Relaxed structures from a DFT study of the reaction O-BH2* + NH3 → O-BH(NH2)* + H2 (co-reactant's ligand exchange; following O-H* + BH3 → O-BH2* + H2; the grafted B is bonded to one O of the surface) on α-cristobalite SiO2(101) with 4.9 single silanols per nm²

They can include metastable forms, forms that only their symmetry keeps from distorting, and reference structures, such as a clean host or a free molecule. Many lattices were held, and may come from another functional. Learned potentials proposed many of the starting structures, and made any amorphous part.

A slab (1 B, 20 H, 1 N, 64 O and 32 Si atoms), relaxed in r2SCAN+rVV10 with the first 40 atoms held:
118
Lattice="12.8567 0 0 -2.0524 12.6918 0 0 0 22.5" pbc="T T F"
H 7.08 2.814 6
H 3.353 5.987 6
H -0.375 9.16 6
H 8.755 12.333 6
H 1.73 0.184 6.474
H 10.859 3.357 6.474
H 7.132 6.53 6.474
H 3.405 9.703 6.474
O 5.86 1.102 7.332
O 2.133 4.275 7.332
O 11.262 7.448 7.332
O 7.535 10.621 7.332
Si 6.589 2.542 7.355
Si 2.862 5.715 7.355
Si -0.866 8.888 7.355
Si 8.264 12.061 7.355
Si 2.254 0.294 7.843
O 9.266 0.518 7.774
Si 11.383 3.467 7.843
O 5.539 3.691 7.774
Si 7.656 6.64 7.843
O 1.812 6.864 7.774
Si 3.929 9.813 7.843
O 10.942 10.037 7.774
O 0 2.816 7.898
O 9.129 5.989 7.898
O 5.402 9.162 7.898
O 1.675 12.335 7.898
Si 5.232 0.017 8.345
O 2.383 1.84 8.29
Si 1.505 3.19 8.345
O 11.512 5.013 8.29
Si 10.634 6.363 8.345
O 7.785 8.186 8.29
Si 6.907 9.536 8.345
O 4.058 11.358 8.29
O 7.806 2.577 8.414
O 4.078 5.75 8.414
O 0.351 8.923 8.414
O 9.48 12.096 8.414
Si 9.103 1.719 8.848
O 10.41 2.671 8.869
Si 5.381 4.894 8.852
O 6.683 5.849 8.866
Si 1.651 8.068 8.859
O 2.958 9.017 8.864
Si 10.775 11.236 8.851
O -0.777 12.192 8.868
O 5.256 0.646 9.835
O 1.528 3.793 9.842
O 10.674 7.003 9.824
O 6.954 10.181 9.82
O 8.879 1.143 10.34
O 10.523 10.657 10.337
O 5.207 4.334 10.358
O 1.463 7.518 10.369
O 9.278 5.275 11.217
O 5.508 8.475 11.192
O 1.761 11.635 11.194
Si 4.595 0.357 11.283
O 0.087 2.136 11.309
Si 0.893 3.544 11.301
Si 10.018 6.717 11.262
Si 6.285 9.895 11.251
O -0.119 4.756 11.638
O 8.96 7.886 11.609
O 5.25 11.083 11.595
O 3.592 1.573 11.655
Si 9.39 1.31 11.864
Si 5.7 4.537 11.888
Si 1.939 7.725 11.909
Si 11.052 10.802 11.86
O 10.855 0.655 12.035
O -0.333 10.172 11.984
O 7.177 3.931 12.126
O 3.419 7.113 12.129
O 9.535 2.865 12.284
O 5.797 6.097 12.297
O 2.035 9.274 12.342
O -1.691 12.358 12.298
O 5.765 0.353 12.411
Si 12.386 1.046 12.364
O 2.06 3.545 12.42
Si 8.732 4.264 12.368
O 11.174 6.752 12.392
Si 4.966 7.48 12.36
O 7.439 9.903 12.384
Si 1.172 10.652 12.362
Si 8.745 9.021 12.746
Si 5.047 12.2 12.747
O 8.351 0.531 12.827
Si 3.411 2.725 12.783
O 4.665 3.738 12.833
Si -0.357 5.901 12.761
O 0.912 6.893 12.848
O 10.027 10.002 12.83
O 1.291 11.469 13.705
O -0.276 1.737 13.834
O 8.969 4.968 13.823
O 5.19 8.227 13.799
H 9.884 4.947 14.144
H 6.097 8.191 14.141
O -0.722 5.198 14.189
O 8.386 8.303 14.165
H 4.897 10.489 14.167
O 4.86 11.457 14.191
O 3.3 2.091 14.276
H 8.71 7.402 14.29
H 2.621 1.412 14.418
H -0.261 4.378 14.399
H 12.515 1.153 14.595
B 1.086 11.687 15.121
H 4.494 0.719 15.192
H 3.275 11.988 15.257
H 0.159 12.472 15.338
N 2.434 12.469 15.596
H 1 10.683 15.794
H 2.489 12.554 16.606

A slab (1 B, 20 H, 1 N, 64 O and 32 Si atoms), relaxed in r2SCAN+rVV10 with the first 40 atoms held:
118
Lattice="12.8567 0 0 -2.0524 12.6918 0 0 0 22.5" pbc="T T F"
H 7.08 2.814 6
H 3.353 5.987 6
H -0.375 9.16 6
H 8.755 12.333 6
H 1.73 0.184 6.474
H 10.859 3.357 6.474
H 7.132 6.53 6.474
H 3.405 9.703 6.474
O 5.86 1.102 7.332
O 2.133 4.275 7.332
O 11.262 7.448 7.332
O 7.535 10.621 7.332
Si 6.589 2.542 7.355
Si 2.862 5.715 7.355
Si -0.866 8.888 7.355
Si 8.264 12.061 7.355
Si 2.254 0.294 7.843
O 9.266 0.518 7.774
Si 11.383 3.467 7.843
O 5.539 3.691 7.774
Si 7.656 6.64 7.843
O 1.812 6.864 7.774
Si 3.929 9.813 7.843
O 10.942 10.037 7.774
O 0 2.816 7.898
O 9.129 5.989 7.898
O 5.402 9.162 7.898
O 1.675 12.335 7.898
Si 5.232 0.017 8.345
O 2.383 1.84 8.29
Si 1.505 3.19 8.345
O 11.512 5.013 8.29
Si 10.634 6.363 8.345
O 7.785 8.186 8.29
Si 6.907 9.536 8.345
O 4.058 11.358 8.29
O 7.806 2.577 8.414
O 4.078 5.75 8.414
O 0.351 8.923 8.414
O 9.48 12.096 8.414
Si 9.109 1.72 8.853
O 10.409 2.677 8.866
Si 5.379 4.894 8.853
O 6.681 5.849 8.865
Si 1.649 8.063 8.852
O 2.952 9.02 8.867
Si 10.777 11.238 8.852
O -0.773 12.19 8.867
O 5.234 0.636 9.84
O 1.532 3.835 9.819
O 10.673 7.013 9.818
O 6.923 10.182 9.824
O 1.452 7.46 10.338
O 10.549 10.669 10.347
O 8.937 1.149 10.355
O 5.197 4.325 10.356
O 0.133 2.124 11.236
O 9.216 5.332 11.206
O 5.464 8.514 11.225
Si 4.598 0.402 11.305
Si 0.874 3.566 11.261
Si 9.998 6.75 11.253
Si 6.261 9.926 11.27
O 1.738 11.686 11.296
O -0.179 4.745 11.596
O 8.971 7.948 11.587
O 5.25 11.13 11.636
O 3.595 1.616 11.674
Si 9.423 1.366 11.887
Si 5.684 4.544 11.887
Si 1.932 7.657 11.872
Si 11.051 10.839 11.877
O -0.339 10.191 12.049
O 10.895 0.756 12.139
O 7.155 3.928 12.13
O 3.41 7.056 12.106
O 2.042 9.223 12.243
O 9.54 2.933 12.263
O 5.808 6.111 12.262
O -1.656 12.396 12.29
O 5.776 0.415 12.414
Si 12.449 1.104 12.384
O 2.039 3.625 12.378
Si 8.703 4.308 12.36
O 11.154 6.76 12.385
Si 4.945 7.472 12.361
O 7.425 9.926 12.391
Si 1.194 10.587 12.357
Si -0.392 5.877 12.737
Si 8.741 9.056 12.748
O 8.365 0.597 12.832
Si 3.359 2.78 12.783
O 4.638 3.77 12.845
O 0.891 6.858 12.822
O 10.011 10.055 12.838
Si 5.062 12.268 12.777
O -0.171 1.803 13.838
O 8.933 5.019 13.813
O 5.125 8.174 13.823
O 1.446 11.173 13.829
H 9.842 4.974 14.149
H 0.74 1.782 14.171
O 2.979 2.163 14.232
O -0.753 5.16 14.156
H 6.029 8.186 14.171
O 8.404 8.312 14.156
O 4.875 11.598 14.247
H -0.388 4.279 14.307
H 8.704 7.399 14.252
H 4.773 10.639 14.277
H 3.539 1.486 14.665
B 1.103 11.832 14.967
H -0.02 11.825 15.381
H 3.078 12.459 15.352
N 2.106 12.58 15.618
H 4.023 0.251 16.547
H 2.294 2.139 17.053
H 1.888 1.648 17.438

A slab (1 B, 20 H, 1 N, 64 O and 32 Si atoms), relaxed in r2SCAN+rVV10 with the first 40 atoms held:
118
Lattice="12.8567 0 0 -2.0524 12.6918 0 0 0 22.5" pbc="T T F"
H 7.08 2.814 6
H 3.353 5.987 6
H -0.375 9.16 6
H 8.755 12.333 6
H 1.73 0.184 6.474
H 10.859 3.357 6.474
H 7.132 6.53 6.474
H 3.405 9.703 6.474
O 5.86 1.102 7.332
O 2.133 4.275 7.332
O 11.262 7.448 7.332
O 7.535 10.621 7.332
Si 6.589 2.542 7.355
Si 2.862 5.715 7.355
Si -0.866 8.888 7.355
Si 8.264 12.061 7.355
Si 2.254 0.295 7.843
O 9.267 0.518 7.774
Si 11.383 3.467 7.843
O 5.539 3.691 7.774
Si 7.656 6.64 7.843
O 1.812 6.864 7.774
Si 3.929 9.813 7.843
O 10.941 10.037 7.774
O 0 2.816 7.898
O 9.129 5.989 7.898
O 5.402 9.162 7.898
O 1.675 12.335 7.898
Si 5.232 0.017 8.345
O 2.383 1.84 8.29
Si 1.505 3.19 8.345
O 11.512 5.013 8.29
Si 10.634 6.363 8.345
O 7.785 8.186 8.29
Si 6.907 9.536 8.345
O 4.058 11.358 8.29
O 7.806 2.577 8.414
O 4.078 5.75 8.414
O 0.351 8.923 8.414
O 9.481 12.096 8.414
Si 9.109 1.723 8.845
O 10.409 2.679 8.864
Si 5.377 4.891 8.855
O 6.679 5.849 8.866
Si 1.649 8.067 8.854
O 2.958 9.015 8.868
Si 10.777 11.237 8.852
O -0.773 12.189 8.866
O 5.282 0.634 9.834
O 1.545 3.835 9.821
O 10.67 7.013 9.819
O 6.899 10.156 9.839
O 8.942 1.146 10.343
O 10.536 10.667 10.343
O 5.189 4.305 10.352
O 1.429 7.511 10.357
O 0.138 2.119 11.214
O 9.176 5.355 11.196
O 1.786 11.625 11.216
Si 4.608 0.354 11.272
Si 0.893 3.553 11.264
Si 9.989 6.755 11.252
O 5.485 8.508 11.326
Si 6.27 9.926 11.306
O 3.581 1.56 11.59
O -0.151 4.737 11.609
O 8.98 7.965 11.597
O 5.269 11.142 11.673
Si 9.45 1.395 11.858
Si 5.662 4.492 11.892
Si 1.904 7.683 11.895
Si 11.071 10.836 11.864
O -0.319 10.187 11.991
O 10.907 0.763 12.125
O 7.149 3.904 12.126
O 3.379 7.057 12.092
O 9.565 2.962 12.222
Si 8.69 4.315 12.346
O 5.754 6.058 12.283
O -1.643 12.395 12.27
O 5.758 0.384 12.418
Si 12.465 1.099 12.365
O 2.055 3.569 12.389
O 11.143 6.731 12.384
Si 4.913 7.43 12.4
O 2.026 9.229 12.356
O 7.454 9.958 12.409
Si 1.193 10.632 12.366
Si 3.359 2.673 12.747
Si -0.396 5.865 12.747
O 8.388 0.644 12.816
O 4.634 3.67 12.835
O 0.872 6.864 12.838
Si 8.764 9.074 12.759
O 10.041 10.061 12.845
Si 5.083 12.318 12.771
O -0.16 1.803 13.819
O 8.919 5.009 13.805
O 1.371 11.401 13.758
O 5.015 8.049 13.905
H 9.828 4.97 14.14
H 3.302 1.008 14.246
H 0.746 1.75 14.162
O 3.009 1.927 14.151
O -0.754 5.138 14.162
H 5.909 8.199 14.24
O 8.42 8.345 14.173
H -0.413 4.244 14.292
H 8.731 7.438 14.288
O 4.954 11.704 14.284
H 2.903 9.259 14.65
H 5.754 11.79 14.81
H 3.531 10.691 15.112
B 1.315 10.768 15.095
H 0.479 9.889 15.181
N 2.761 10.038 15.293
H 1.24 11.605 15.969
H 2.858 9.673 16.237

A slab (1 B, 20 H, 1 N, 64 O and 32 Si atoms), relaxed in r2SCAN+rVV10 with the first 40 atoms held:
118
Lattice="12.8567 0 0 -2.0524 12.6918 0 0 0 22.5" pbc="T T F"
H 7.08 2.814 6
H 3.353 5.987 6
H -0.375 9.16 6
H 8.755 12.333 6
H 1.73 0.184 6.474
H 10.859 3.357 6.474
H 7.132 6.53 6.474
H 3.405 9.703 6.474
O 5.86 1.102 7.332
O 2.133 4.275 7.332
O 11.262 7.448 7.332
O 7.535 10.621 7.332
Si 6.589 2.542 7.355
Si 2.862 5.715 7.355
Si -0.866 8.888 7.355
Si 8.264 12.061 7.355
Si 2.254 0.295 7.843
O 9.267 0.518 7.774
Si 11.383 3.467 7.843
O 5.539 3.691 7.774
Si 7.656 6.64 7.843
O 1.812 6.864 7.774
Si 3.929 9.813 7.843
O 10.941 10.037 7.774
O 0 2.816 7.898
O 9.129 5.989 7.898
O 5.402 9.162 7.898
O 1.675 12.335 7.898
Si 5.232 0.017 8.345
O 2.383 1.84 8.29
Si 1.505 3.19 8.345
O 11.512 5.013 8.29
Si 10.634 6.363 8.345
O 7.785 8.186 8.29
Si 6.907 9.536 8.345
O 4.058 11.358 8.29
O 7.806 2.577 8.414
O 4.078 5.75 8.414
O 0.351 8.923 8.414
O 9.481 12.096 8.414
Si 9.104 1.72 8.85
O 10.408 2.674 8.866
Si 5.378 4.892 8.858
O 6.682 5.846 8.866
Si 1.651 8.07 8.863
O 2.959 9.017 8.864
Si 10.775 11.238 8.851
O -0.774 12.188 8.867
O 5.301 0.636 9.829
O 1.531 3.81 9.836
O 10.658 6.999 9.825
O 6.937 10.173 9.823
O 8.899 1.146 10.346
O 10.518 10.673 10.342
O 5.181 4.334 10.366
O 1.454 7.556 10.386
Si 4.596 0.36 11.249
O 0.057 2.141 11.241
O 9.194 5.32 11.223
O 5.494 8.472 11.22
O 1.743 11.647 11.182
Si 0.865 3.547 11.279
Si 9.98 6.738 11.26
Si 6.262 9.9 11.255
O 3.581 1.588 11.525
O -0.133 4.769 11.62
O 8.956 7.939 11.598
O 5.225 11.094 11.586
Si 9.37 1.348 11.88
Si 5.633 4.519 11.913
Si 1.897 7.761 11.938
Si 11.028 10.846 11.868
O -0.359 10.213 12.007
O 10.838 0.727 12.115
O 7.117 3.936 12.158
O 3.377 7.16 12.17
O 9.486 2.91 12.277
O 5.711 6.077 12.336
O -1.698 12.408 12.281
O 5.729 0.36 12.411
Si 12.382 1.098 12.371
O 2.02 3.518 12.415
Si 8.67 4.299 12.378
O 11.136 6.746 12.391
Si 4.932 7.49 12.392
O 1.988 9.309 12.396
O 7.414 9.933 12.389
Si 1.145 10.695 12.367
Si 3.357 2.653 12.724
Si 8.728 9.06 12.748
Si 5.025 12.216 12.735
O 8.314 0.56 12.818
O 4.598 3.685 12.843
Si -0.391 5.898 12.756
O 10 10.054 12.838
O 0.859 6.915 12.852
O 1.24 11.587 13.698
O -0.279 1.794 13.836
O 8.913 5.003 13.83
O 5.182 8.241 13.824
H 3.069 0.827 13.901
O 3.125 1.787 14.093
H 9.826 4.971 14.155
O -0.749 5.167 14.169
H 6.094 8.205 14.153
O 8.366 8.329 14.159
H 4.905 10.503 14.162
O 4.843 11.47 14.18
H 0.576 1.649 14.26
H -0.404 4.275 14.299
H 8.709 7.437 14.294
B 1.262 11.261 15.142
H 3.362 11.951 15.258
H 1.562 10.111 15.373
H 4.345 0.484 15.577
H 0.254 11.634 15.706
N 2.474 12.182 15.726
H 2.588 12.032 16.725

A slab (1 B, 20 H, 1 N, 64 O and 32 Si atoms), relaxed in r2SCAN+rVV10 with the first 40 atoms held:
118
Lattice="12.8567 0 0 -2.0524 12.6918 0 0 0 22.5" pbc="T T F"
H 7.08 2.814 6
H 3.353 5.987 6
H -0.375 9.16 6
H 8.755 12.333 6
H 1.73 0.184 6.474
H 10.859 3.357 6.474
H 7.132 6.53 6.474
H 3.405 9.703 6.474
O 5.86 1.102 7.332
O 2.133 4.275 7.332
O 11.262 7.448 7.332
O 7.535 10.621 7.332
Si 6.589 2.542 7.355
Si 2.862 5.715 7.355
Si -0.866 8.888 7.355
Si 8.264 12.061 7.355
Si 2.254 0.295 7.843
O 9.267 0.518 7.774
Si 11.383 3.467 7.843
O 5.539 3.691 7.774
Si 7.656 6.64 7.843
O 1.812 6.864 7.774
Si 3.929 9.813 7.843
O 10.941 10.037 7.774
O 0 2.816 7.898
O 9.129 5.989 7.898
O 5.402 9.162 7.898
O 1.675 12.335 7.898
Si 5.232 0.017 8.345
O 2.383 1.84 8.29
Si 1.505 3.19 8.345
O 11.512 5.013 8.29
Si 10.634 6.363 8.345
O 7.785 8.186 8.29
Si 6.907 9.536 8.345
O 4.058 11.358 8.29
O 7.806 2.577 8.414
O 4.078 5.75 8.414
O 0.351 8.923 8.414
O 9.481 12.096 8.414
Si 10.777 11.239 8.85
Si 9.105 1.721 8.85
O 10.409 2.674 8.865
Si 5.377 4.893 8.86
O 6.682 5.845 8.867
Si 1.646 8.068 8.857
O 2.96 9.01 8.867
O -0.773 12.19 8.866
O 5.311 0.63 9.832
O 1.551 3.818 9.83
O 10.66 7 9.825
O 6.95 10.138 9.84
O 8.905 1.153 10.349
O 10.534 10.68 10.342
O 5.173 4.351 10.374
O 1.397 7.542 10.366
O 0.085 2.123 11.204
O 9.197 5.319 11.216
O 1.803 11.601 11.191
Si 4.629 0.328 11.258
Si 0.884 3.532 11.266
Si 9.992 6.734 11.264
O 5.508 8.467 11.284
Si 6.312 9.877 11.294
O 3.593 1.538 11.544
O -0.128 4.737 11.616
O 8.977 7.934 11.621
O 5.286 11.087 11.611
Si 9.393 1.359 11.879
Si 5.628 4.508 11.923
Si 1.88 7.709 11.904
Si 11.062 10.855 11.862
O 3.355 7.06 12.037
O -0.326 10.212 11.988
O 10.863 0.737 12.101
O 7.118 3.933 12.142
O 9.499 2.92 12.281
O -1.66 12.417 12.278
O 5.767 0.344 12.417
Si 12.41 1.1 12.351
O 2.037 3.491 12.405
Si 8.669 4.303 12.37
O 5.681 6.055 12.404
O 11.154 6.716 12.387
Si 4.877 7.457 12.377
O 2.005 9.247 12.389
O 7.456 9.891 12.431
Si 1.185 10.65 12.367
Si 3.364 2.618 12.726
Si 5.071 12.214 12.748
O 8.348 0.571 12.828
O 4.61 3.645 12.848
Si -0.386 5.858 12.758
Si 8.796 9.047 12.794
O 10.035 10.084 12.835
O 0.872 6.87 12.855
O 1.289 11.523 13.709
O -0.254 1.824 13.805
O 8.875 5.016 13.824
O 5.015 8.265 13.795
H 3.061 0.805 13.918
O 3.114 1.765 14.102
H 0.61 1.705 14.22
H -0.466 4.188 14.241
H 9.784 5.031 14.159
O -0.728 5.115 14.168
H 8.556 7.376 14.246
O 8.653 8.335 14.238
H 5.025 10.517 14.186
O 4.895 11.477 14.198
H 4.762 7.806 14.6
B 1.353 11.184 15.146
H 3.423 11.951 15.248
H 1.718 10.047 15.359
H 4.365 0.448 15.571
H 0.339 11.496 15.736
N 2.53 12.154 15.721
H 2.655 12.012 16.719

A slab (1 B, 20 H, 1 N, 64 O and 32 Si atoms), relaxed in r2SCAN+rVV10 with the first 40 atoms held:
118
Lattice="12.8567 0 0 -2.0524 12.6918 0 0 0 22.5" pbc="T T F"
H 7.08 2.814 6
H 3.353 5.987 6
H -0.375 9.16 6
H 8.755 12.333 6
H 1.73 0.184 6.474
H 10.859 3.357 6.474
H 7.132 6.53 6.474
H 3.405 9.703 6.474
O 5.86 1.102 7.332
O 2.133 4.275 7.332
O 11.262 7.448 7.332
O 7.535 10.621 7.332
Si 6.589 2.542 7.355
Si 2.862 5.715 7.355
Si -0.866 8.888 7.355
Si 8.264 12.061 7.355
Si 2.254 0.294 7.843
O 9.266 0.518 7.774
Si 11.383 3.467 7.843
O 5.539 3.691 7.774
Si 7.656 6.64 7.843
O 1.812 6.864 7.774
Si 3.929 9.813 7.843
O 10.942 10.037 7.774
O 0 2.816 7.898
O 9.129 5.989 7.898
O 5.402 9.162 7.898
O 1.675 12.335 7.898
Si 5.232 0.017 8.345
O 2.383 1.84 8.29
Si 1.505 3.19 8.345
O 11.512 5.013 8.29
Si 10.634 6.363 8.345
O 7.785 8.186 8.29
Si 6.907 9.536 8.345
O 4.058 11.358 8.29
O 7.806 2.577 8.414
O 4.078 5.75 8.414
O 0.351 8.923 8.414
O 9.48 12.096 8.414
Si 9.109 1.722 8.845
O 10.409 2.679 8.865
Si 5.378 4.891 8.856
O 6.679 5.849 8.866
Si 1.649 8.068 8.854
O 2.958 9.015 8.869
Si 10.777 11.238 8.851
O -0.773 12.189 8.867
O 5.286 0.638 9.833
O 1.545 3.836 9.822
O 10.665 7.012 9.821
O 6.901 10.158 9.839
O 8.942 1.137 10.34
O 10.536 10.664 10.341
O 5.192 4.305 10.352
O 1.43 7.515 10.358
O 0.129 2.129 11.218
O 9.175 5.361 11.209
O 1.792 11.627 11.211
Si 4.613 0.357 11.271
Si 0.894 3.558 11.267
Si 9.988 6.76 11.257
O 5.495 8.508 11.33
Si 6.273 9.929 11.306
O 3.584 1.561 11.588
O -0.143 4.747 11.614
O 8.984 7.972 11.608
O 5.268 11.142 11.671
Si 9.453 1.389 11.853
Si 5.666 4.49 11.893
Si 1.909 7.689 11.895
Si 11.079 10.84 11.858
O -0.313 10.189 11.983
O 10.909 0.755 12.121
O 7.151 3.901 12.13
O 3.383 7.061 12.088
O 9.569 2.957 12.206
O 5.757 6.056 12.284
O -1.633 12.4 12.255
O 5.761 0.387 12.418
Si 12.465 1.098 12.363
O 2.056 3.567 12.392
Si 8.694 4.308 12.35
O 11.146 6.739 12.387
Si 4.918 7.43 12.401
O 2.034 9.235 12.357
O 7.459 9.971 12.407
Si 1.198 10.636 12.361
Si 3.362 2.672 12.748
Si -0.391 5.876 12.75
O 8.391 0.641 12.815
O 4.636 3.671 12.836
O 0.877 6.874 12.842
Si 8.769 9.09 12.762
O 10.051 10.071 12.845
Si 5.084 12.319 12.77
O -0.163 1.789 13.823
O 8.928 4.976 13.819
O 1.369 11.409 13.753
O 5.018 8.045 13.907
H 9.841 4.946 14.143
H 3.304 1 14.239
H 0.742 1.733 14.168
O 3.018 1.923 14.151
O -0.75 5.155 14.168
H 5.912 8.185 14.246
O 8.413 8.381 14.184
H -0.385 4.275 14.317
O 4.952 11.704 14.283
H 8.79 7.511 14.355
H 2.888 9.262 14.669
H 5.762 11.757 14.798
H 3.522 10.7 15.107
B 1.306 10.783 15.091
H 0.469 9.906 15.18
N 2.75 10.052 15.3
H 1.23 11.626 15.961
H 2.846 9.704 16.25

A slab (1 B, 18 H, 1 N, 64 O and 32 Si atoms), relaxed in r2SCAN+rVV10 with the first 40 atoms held:
116
Lattice="12.8567 0 0 -2.0524 12.6918 0 0 0 22.5" pbc="T T F"
H 7.08 2.814 6
H 3.353 5.987 6
H -0.375 9.16 6
H 8.755 12.333 6
H 1.73 0.184 6.474
H 10.859 3.357 6.474
H 7.132 6.53 6.474
H 3.405 9.703 6.474
O 5.86 1.102 7.332
O 2.133 4.275 7.332
O 11.262 7.448 7.332
O 7.535 10.621 7.332
Si 6.589 2.542 7.355
Si 2.862 5.715 7.355
Si -0.866 8.888 7.355
Si 8.264 12.061 7.355
Si 2.254 0.295 7.843
O 9.267 0.518 7.774
Si 11.383 3.467 7.843
O 5.539 3.691 7.774
Si 7.656 6.64 7.843
O 1.812 6.864 7.774
Si 3.929 9.813 7.843
O 10.941 10.037 7.774
O 0 2.816 7.898
O 9.129 5.989 7.898
O 5.402 9.162 7.898
O 1.675 12.335 7.898
Si 5.232 0.017 8.345
O 2.383 1.84 8.29
Si 1.505 3.19 8.345
O 11.512 5.013 8.29
Si 10.634 6.363 8.345
O 7.785 8.186 8.29
Si 6.907 9.536 8.345
O 4.058 11.358 8.29
O 7.806 2.577 8.414
O 4.078 5.75 8.414
O 0.351 8.923 8.414
O 9.481 12.096 8.414
Si 9.108 1.72 8.853
O 10.409 2.677 8.864
Si 5.379 4.894 8.853
O 6.682 5.849 8.865
Si 1.65 8.063 8.852
O 2.952 9.021 8.867
Si 10.777 11.238 8.852
O -0.772 12.188 8.867
O 5.233 0.631 9.842
O 1.535 3.837 9.819
O 10.674 7.014 9.818
O 6.926 10.183 9.823
O 1.453 7.466 10.34
O 10.543 10.67 10.346
O 8.934 1.153 10.356
O 5.195 4.328 10.357
O 0.134 2.125 11.231
O 9.217 5.334 11.206
O 5.462 8.517 11.219
Si 4.598 0.405 11.309
Si 0.875 3.567 11.26
Si 9.999 6.752 11.252
Si 6.26 9.927 11.266
O 1.73 11.695 11.313
O -0.176 4.748 11.593
O 8.972 7.95 11.586
O 5.25 11.133 11.625
O 3.601 1.627 11.667
Si 9.421 1.371 11.887
Si 5.682 4.549 11.888
Si 1.929 7.665 11.876
Si 11.045 10.84 11.876
O -0.346 10.189 12.042
O 10.894 0.761 12.136
O 7.154 3.935 12.131
O 3.409 7.069 12.112
O 2.035 9.231 12.249
O 9.536 2.937 12.269
O 5.804 6.116 12.265
O -1.66 12.397 12.289
O 5.776 0.415 12.419
Si 12.448 1.106 12.379
O 2.038 3.625 12.379
Si 8.701 4.313 12.362
O 11.155 6.761 12.384
Si 4.945 7.48 12.361
O 7.422 9.927 12.39
Si 1.181 10.591 12.367
Si -0.392 5.878 12.738
Si 8.737 9.057 12.748
O 8.366 0.596 12.831
Si 3.361 2.783 12.783
O 4.637 3.775 12.848
O 0.888 6.864 12.824
O 10.006 10.058 12.841
Si 5.064 12.265 12.772
O -0.17 1.812 13.831
O 8.928 5.031 13.812
O 5.136 8.192 13.818
O 1.407 11.169 13.844
H 0.741 1.787 14.164
O 2.981 2.155 14.228
H 9.833 4.984 14.155
O -0.749 5.154 14.154
H 6.039 8.185 14.168
O 8.394 8.312 14.154
O 4.876 11.583 14.237
H -0.402 4.264 14.291
H 8.693 7.399 14.251
H 4.821 10.62 14.264
H 3.559 1.494 14.66
B 1.126 11.834 14.995
H 3.123 12.432 15.292
H 0.023 11.838 15.461
N 2.166 12.573 15.598
H 4.134 0.237 16.537

A slab (1 B, 18 H, 1 N, 64 O and 32 Si atoms), relaxed in r2SCAN+rVV10 with the first 40 atoms held:
116
Lattice="12.8567 0 0 -2.0524 12.6918 0 0 0 22.5" pbc="T T F"
H 7.08 2.814 6
H 3.353 5.987 6
H -0.375 9.16 6
H 8.755 12.333 6
H 1.73 0.184 6.474
H 10.859 3.357 6.474
H 7.132 6.53 6.474
H 3.405 9.703 6.474
O 5.86 1.102 7.332
O 2.133 4.275 7.332
O 11.262 7.448 7.332
O 7.535 10.621 7.332
Si 6.589 2.542 7.355
Si 2.862 5.715 7.355
Si -0.866 8.888 7.355
Si 8.264 12.061 7.355
Si 2.254 0.295 7.843
O 9.267 0.518 7.774
Si 11.383 3.467 7.843
O 5.539 3.691 7.774
Si 7.656 6.64 7.843
O 1.812 6.864 7.774
Si 3.929 9.813 7.843
O 10.941 10.037 7.774
O 0 2.816 7.898
O 9.129 5.989 7.898
O 5.402 9.162 7.898
O 1.675 12.335 7.898
Si 5.232 0.017 8.345
O 2.383 1.84 8.29
Si 1.505 3.19 8.345
O 11.512 5.013 8.29
Si 10.634 6.363 8.345
O 7.785 8.186 8.29
Si 6.907 9.536 8.345
O 4.058 11.358 8.29
O 7.806 2.577 8.414
O 4.078 5.75 8.414
O 0.351 8.923 8.414
O 9.481 12.096 8.414
Si 9.109 1.721 8.849
Si 1.648 8.065 8.85
O 10.409 2.678 8.863
Si 5.379 4.893 8.852
O 6.68 5.849 8.865
O 2.954 9.018 8.869
Si 10.776 11.237 8.85
O -0.772 12.187 8.868
O 5.254 0.616 9.849
O 1.546 3.836 9.82
O 10.682 7.018 9.815
O 6.908 10.166 9.833
O 8.943 1.15 10.347
O 5.196 4.312 10.35
O 1.425 7.487 10.343
O 10.536 10.662 10.34
O 0.165 2.099 11.215
O 9.22 5.336 11.187
Si 10.009 6.749 11.249
Si 4.63 0.367 11.317
Si 0.895 3.544 11.261
O 5.48 8.522 11.296
Si 6.277 9.936 11.3
O 1.783 11.643 11.309
O -0.162 4.715 11.608
O 8.987 7.944 11.595
O 3.612 1.577 11.662
O 5.283 11.151 11.671
Si 9.451 1.379 11.869
Si 5.698 4.52 11.877
Si 1.925 7.636 11.872
Si 11.062 10.822 11.861
O 3.403 7.019 12.046
O -0.325 10.162 11.983
O 10.918 0.75 12.104
O 7.175 3.912 12.103
O 9.582 2.948 12.235
Si 8.719 4.306 12.341
O 5.804 6.087 12.258
O 2.045 9.192 12.318
O -1.634 12.376 12.277
Si 12.471 1.083 12.362
O 2.062 3.59 12.38
O 11.169 6.738 12.378
Si 4.927 7.438 12.369
O 7.461 9.93 12.4
Si 1.187 10.564 12.357
O 5.779 0.376 12.453
Si -0.387 5.849 12.744
O 8.394 0.638 12.826
Si 3.384 2.742 12.765
O 4.664 3.727 12.837
O 0.899 6.83 12.829
Si 8.766 9.05 12.762
O 10.045 10.041 12.844
Si 5.109 12.288 12.826
O -0.157 1.79 13.815
O 8.932 5.019 13.794
O 1.26 11.222 13.836
O 4.977 8.063 13.871
H 0.743 1.733 14.17
O 3.011 2.105 14.218
H 9.831 4.966 14.152
O -0.749 5.135 14.163
H 8.689 7.379 14.246
H 5.843 8.314 14.217
O 8.451 8.312 14.173
H -0.409 4.243 14.304
O 5.062 11.682 14.314
H 3.606 1.451 14.596
H 3.073 9.29 14.571
H 4.325 11.11 14.594
B 1.863 11.006 15.045
N 2.84 10.013 15.239
H 1.589 11.741 15.951
H 3.199 9.824 16.162
